Calculated properties

crystal & symmetry & theory & remark & result \\
\hline
monoclinic Fe2Hf3Si4 & C2/m & MVS & - & DOS near EF (about ±0.4 eV) 0.481 states/eV per atom \\
Np4SO3 & Pm-3m & HSE06 & doubtful & DOS near EF (about ±0.4 eV) 0.333 states/eV per atom; spin polarization ratio near the Fermi energy 7.61 % \\